{"formula": "ScZr2Co", "sg": "Pnma, orthorhombic", "xc": "r²SCAN", "interband part of Im ε(ω) at a photon energy of 3 eV": 15, "interband part of Im ε(ω) at a photon energy of 5 eV": 7.5}
{"formula": "TaNbPt2", "sg": "Cmmm", "xc": "r²SCAN", "interband part of Im ε(ω) at a photon energy of 3 eV": 14, "interband part of Im ε(ω) at a photon energy of 5 eV": 12}
{"formula": "Y4InSe3", "sg": "Cmmm, orthorhombic", "xc": "r²SCAN+rVV10", "interband part of Im ε(ω) at a photon energy of 0.5 eV": 28, "interband part of Im ε(ω) at a photon energy of 0.75 eV": 23, "interband part of Im ε(ω) at a photon energy of 1 eV": 20, "interband part of Im ε(ω) at a photon energy of 1.25 eV": 14, "interband part of Im ε(ω) at a photon energy of 1.5 eV": 11, "interband part of Im ε(ω) at a photon energy of 2 eV": 10}
{"formula": "YCo4Zn", "sg": "F-43m, cubic", "xc": "r²SCAN", "interband part of Im ε(ω) at a photon energy of 3 eV": 11, "interband part of Im ε(ω) at a photon energy of 5 eV": 8.1}
{"formula": "Mg4NiAu2", "sg": "R-3m", "xc": "r²SCAN", "interband part of Im ε(ω) at a photon energy of 0.5 eV": 56, "interband part of Im ε(ω) at a photon energy of 0.75 eV": 36, "interband part of Im ε(ω) at a photon energy of 1 eV": 43, "interband part of Im ε(ω) at a photon energy of 1.25 eV": 46, "interband part of Im ε(ω) at a photon energy of 1.5 eV": 26, "interband part of Im ε(ω) at a photon energy of 2 eV": 14}
{"formula": "HfRhPdCu", "sg": "F-43m, cubic", "xc": "r²SCAN", "interband part of Im ε(ω) at a photon energy of 3 eV": 18, "interband part of Im ε(ω) at a photon energy of 5 eV": 10}
{"formula": "Zr2IrAl3", "sg": "P63/mmc, hexagonal", "xc": "r²SCAN", "interband part of Im ε(ω) at a photon energy of 3 eV": 16, "interband part of Im ε(ω) at a photon energy of 5 eV": 9.3}
{"formula": "Pd2PtAu", "sg": "R-3m, rhombohedral", "xc": "r²SCAN", "interband part of Im ε(ω) at a photon energy of 0.5 eV": 118, "interband part of Im ε(ω) at a photon energy of 0.75 eV": 61, "interband part of Im ε(ω) at a photon energy of 1 eV": 37, "interband part of Im ε(ω) at a photon energy of 1.25 eV": 33, "interband part of Im ε(ω) at a photon energy of 1.5 eV": 29, "interband part of Im ε(ω) at a photon energy of 2 eV": 19}
{"formula": "Zn2Ga8Sn", "sg": "Cmmm, orthorhombic", "xc": "r²SCAN", "interband part of Im ε(ω) at a photon energy of 3 eV": 13, "interband part of Im ε(ω) at a photon energy of 5 eV": 3.2}
{"formula": "La7In3N2", "sg": "Cmmm, orthorhombic", "xc": "r²SCAN", "interband part of Im ε(ω) at a photon energy of 3 eV": 8.8, "interband part of Im ε(ω) at a photon energy of 5 eV": 7.6}
{"formula": "AuIn2", "sg": "Fm-3m", "xc": "r²SCAN", "interband part of Im ε(ω) at a photon energy of 3 eV": 6.7, "interband part of Im ε(ω) at a photon energy of 5 eV": 3.2}
{"formula": "ScRuSn2", "sg": "I4/mmm, tetragonal", "xc": "r²SCAN", "interband part of Im ε(ω) at a photon energy of 0.5 eV": 79, "interband part of Im ε(ω) at a photon energy of 0.75 eV": 55, "interband part of Im ε(ω) at a photon energy of 1 eV": 39, "interband part of Im ε(ω) at a photon energy of 1.25 eV": 33, "interband part of Im ε(ω) at a photon energy of 1.5 eV": 31, "interband part of Im ε(ω) at a photon energy of 2 eV": 23}